Calculated properties

compound	system	method	remark	result
aniline adsorbed on amorphous SiO2 with 4.1 OH per nm²	non-dissociative adsorption, θ = 0.69 nm⁻²	r2SCAN+rVV10	one small patch, and a learned potential made the glass; the surface is metastable, as it has a lower form	adsorbate charge state from Bader charge analysis (net charge, electron gain negative) 0.11 e; VL shift upon adsorption -0.01 eV
AlMe2(OiPr) adsorbed on hydroxylated monoclinic HfO2(-111), with 2.3 terminal OH, 2.3 bridging OH and 2.3 H2O per nm²	non-dissociative adsorption, θ = 0.76 nm⁻²	r2SCAN+rVV10	-	adsorbate charge state from Bader charge analysis (net charge, electron gain negative) 0.10 e; VL shift upon adsorption 0.03 eV
C(CH3)CH2CH2CH2CHCH ring adsorbed on Mo(110)	-	rev-vdW-DF2	-	sum of net atomic Bader charges over the adsorbate -0.86 e; ΔΦ (after minus before adsorption) at one adsorbate per 1.12 nm² -0.90 eV; wavenumber of the stiffest harmonic adsorbate mode 3005 cm-1
CHCCHCHCHC on the (111) surface of copper	-	rev-vdW-DF2	-	sum of net atomic Bader charges over the adsorbate -1.11 e; ΔΦ (after minus before adsorption) at one adsorbate per 0.9 nm² -0.72 eV; wavenumber of the stiffest harmonic adsorbate mode 3074 cm-1